Compound	Symmetry	Method	Result
Sc2SbSe	R-3m	r2SCAN	elastic Debye temperature 347.8 K
Sn2Ga2AgLiSe8	Imm2	r2SCAN	computed smallest direct gap 0.595 eV